DFT results

With r2SCAN+rVV10 on rescaled r2SCAN geometries, we obtain for Br trapped at a vacancy of N in cubic Hf1 N1 [Fm-3m, #225] (Br with 6 Hf and 12 N neighbors) (remark: not checked against measurements; the small cell strains the interstitial, raising its energy) a binding energy of interstitial bromine to the vacancy excluding ZPE (positive for attraction) of 5.82 eV and a Br–vacancy binding energy (relative to interstitial Br, positive for attraction, with r2SCAN ZPE correction) of 5.82 eV. Calculations on Br trapped at a vacancy in cubic Cu [Fm-3m, #225] (Br in 12-fold Cu coordination) with r2SCAN+rVV10 on rescaled r2SCAN geometries (remark: not checked against measurements; the small cell strains the interstitial, raising its energy) yield a binding energy of interstitial bromine to the vacancy excluding ZPE (positive for attraction) of 4.73 eV and a Br–vacancy binding energy (relative to interstitial Br, positive for attraction, with r2SCAN ZPE correction) of 4.75 eV.